DFT results

formula, symmetry, case, functional, remark, result
SrYBS4, P2_1/m, "neutral antisite sulfur on the boron sublattice, 28-atom supercell", HSE06 hybrid DFT, -, calculated energy gap between occupied and unoccupied states 1.195 eV; total spin magnetic moment of the cell 1 μ_B; maximum atom-resolved spin moment 0.227 μ_B
Lu2Si2O7, P4_12_12, "neutral vacancy on the silicon sublattice, 44-atom supercell", r2SCAN meta-GGA, -, calculated energy gap between occupied and unoccupied states 1.533 eV
In4Ga3As4Sb3, R3m, "Te substituting for As (next to 4 Ga), 25% Te", HSE06 hybrid DFT, -, calculated energy gap between occupied and unoccupied states 0.000 eV
Mg2Si, Fm-3m, "nickel dopant on a magnesium site, site fraction 1/16", HSE06 hybrid DFT, "doubtful: the moment doesn't fit the electron count, so bands are partly filled on this k-mesh", calculated energy gap between occupied and unoccupied states 0.000 eV; total spin magnetic moment of the cell 0.750 μ_B; maximum atom-resolved spin moment 0.301 μ_B
orthorhombic InS, Pnnm, "lead dopant on a sulfur site, site fraction 1/16", HSE06 hybrid DFT, -, calculated energy gap between occupied and unoccupied states 0.587 eV
SiSSe, C2/m, "arsenic dopant on a sulfur site, with 25% arsenic", DFT-LDA, -, calculated energy gap between occupied and unoccupied states 0.323 eV
LiBeSb, Cmc21, "Cd substituting for Li, 1 in 8", DFT (PBEsol), -, calculated energy gap between occupied and unoccupied states 0.000 eV
InAl3B2As6, P1, "lead dopant on an aluminum site (site 2 of 3), site fraction 1/6", DFT (PBEsol), -, calculated energy gap between occupied and unoccupied states 0.000 eV
wolframite-type MgMoO4, -, "phosphorus dopant on a magnesium site, site fraction 1/4", HSE12, -, calculated energy gap between occupied and unoccupied states 2.167 eV; total spin magnetic moment of the cell 3 μ_B; maximum atom-resolved spin moment 1.176 μ_B
Ga6AlBAs8, Pm, "neutral antisite arsenic on the aluminum sublattice, 64-atom supercell", HSE06 hybrid DFT, -, calculated energy gap between occupied and unoccupied states 0.000 eV
Mg2SiO4, Cmc21, "Mo substituting for Si, 1 in 6", r2SCAN meta-GGA, -, calculated energy gap between occupied and unoccupied states 0.608 eV
Mg3Zn3S4Se2, P3m1, "phosphorus dopant on a sulfur site (site 3 of 4), with 6.25% phosphorus", HSE06 hybrid DFT, -, calculated energy gap between occupied and unoccupied states 0.000 eV
Al2TaNbO8, Cm, "silicon dopant on an aluminum site (site 1 of 2), site fraction 1/8", DFT (PBEsol), -, calculated energy gap between occupied and unoccupied states 0.000 eV
Rb2Ti6O13, C2/m, "neutral vacancy on the titanium sublattice (site 2 of 3), 42-atom supercell", HSE06 hybrid DFT, -, calculated energy gap between occupied and unoccupied states 1.572 eV; total spin magnetic moment of the cell 4 μ_B; maximum atom-resolved spin moment 1.411 μ_B
Ti2VO5, C2/c, "neutral O interstitial, 32-atom cell", r2SCAN meta-GGA, doubtful, calculated energy gap between occupied and unoccupied states 0.141 eV
SrZrP2O8, P-1, "H substituting for O (site 7 of 8), 1 in 32", LC-ωPBE, -, calculated energy gap between occupied and unoccupied states 7.581 eV; total spin magnetic moment of the cell 1 μ_B; maximum atom-resolved spin moment 0.447 μ_B
SbN2F5, Immm, "arsenic dopant on a nitrogen site, site fraction 1/8", HLE16, -, calculated energy gap between occupied and unoccupied states 0.827 eV
In5P2As3, C2, -, DFT (PBEsol), -, calculated energy gap between occupied and unoccupied states 0.015 eV
HgZn3S2Se2, P3m1, "neutral antisite mercury on the selenium sublattice (site 3 of 4), 48-atom supercell", SOGGA, -, calculated energy gap between occupied and unoccupied states 0.052 eV
In4Ga3AlAs8, Pm, "neutral antisite gallium on the arsenic sublattice (site 2 of 8), 32-atom supercell", DFT (PBEsol), -, calculated energy gap between occupied and unoccupied states 0.000 eV
GaAl2BAs4, R3m, "neutral antisite arsenic on the aluminum sublattice (site 2 of 2), 32-atom supercell", PBEsol+D3, -, calculated energy gap between occupied and unoccupied states 0.000 eV
B5P3AsSb, R3m, -, DFT (PBEsol), -, calculated energy gap between occupied and unoccupied states 0.102 eV
Fe3Sn7, Im-3m, "neutral boron in an interstitial position, 40-atom supercell", HSE06 hybrid DFT, -, calculated energy gap between occupied and unoccupied states 0.000 eV
NbOCl2Br, C2, "Se substituting for Br, 1 in 6", DD-r2SCANH, -, calculated energy gap between occupied and unoccupied states 2.512 eV; total spin magnetic moment of the cell 1 μ_B; maximum atom-resolved spin moment 0.644 μ_B